Calculated properties

lanthanum lutetium oxide (space group #156) by MACE-MPA-0 (machine-learned potential) => atomic volume 14.7 Å3/atom
NaLi3H4 (space group Pm-3m) by DFT-PBEsol => Γ-point frequency of the computational cell's topmost phonon branch 1139 cm^-1, excess enthalpy over a mechanical mixture of Fm-3m NaH and Fm-3m LiH 53.26 meV per atom
GaAlN2 (space group P3m1), C substituting for N (site 5 of 6), 16.7% C by r2SCAN+D3(BJ) (remark: doubtful) => total magnetic moment per cell 0.235 μ_B, largest local magnetic moment (spin contribution) 0.076 μ_B
Zr2N2O, (001) film, about 8 Å thick (on the ordered crystal's own axes), with S for the outermost O by DFT-PBEsol => average distance from each atom to its closest neighbor 2.117 Å, thickness t measured between outermost atomic centres 8.951 Å, separation between a replacement atom and the closest atom in the rest of the thin film 2.410 Å